Task: estimate the GGA-PBEsol result for Ga_Al in AlSb [F-43m, No. 216] (neutral charge state).
Answer: Ga-Sb bond length (4 nearest Sb atoms) 2.65 Å and radial force constant kr between Ga and each of its 4 nearest Sb neighbours 4.8 eV/Å²